rock-salt BaTe (Fm-3m), (110) surface, 4.9 Å film by DFT-PBEsol => γ_surf 0.47 J m-2
zinc(II) oxide (ZnO), (10-10) facet, d_slab = 8.4 Å by DFT-PBE => γ_surf 1.08 J m-2
rhombohedral AgAu (R-3m, #166), (10-10) facet, d_slab = 6.8 Å by DFT-PBE => γ_surf 0.84 J m-2
orthorhombic PtCoGeSi (Pmn2_1, #31), (100) facet, d_slab = 3.5 Å by DFT-PBE (remark: doubtful: it includes the strain energy of another functional's geometry) => γ_surf 1.25 J m-2
tetragonal copper(II) oxide (CuO) (P4_2/mmc, #131), (101) facet, d_slab = 12.6 Å by DFT (LDA) (remark: doubtful: it includes the strain energy of another functional's geometry) => γ_surf 0.94 J m-2
Co (Fm-3m), (111) surface, 8.1 Å film by revPBE (remark: doubtful: it includes the strain energy of another functional's geometry) => γ_surf 1.89 J m-2 [measured: Co (Fm-3m): mean surface energy 1.95 J/m² (solid at melting point)]
trigonal lanthanum yttrium oxide (LaYO3) (P3m1, #156), (11-20) facet, d_slab = 7.6 Å by SevenNet-l3i5 (machine-learned potential) => γ_surf 0.94 J m-2
trigonal CuNiCo (P3m1, #156), (11-20) facet, d_slab = 5.0 Å by SevenNet-0 (machine-learned potential) => γ_surf 1.95 J m-2